Q: What does MS0 give for inverse perovskite InSc3N?
A: The density of states within about 0.4 eV of the Fermi energy is 0.459 states/eV per atom.

Q: What does MS1 give for Pb substituting for V (6-fold site) in V3B2 (P4/mbm) (1 in 18)?
A: The density of states within about 0.4 eV of the Fermi energy is 0.401 states/eV per atom.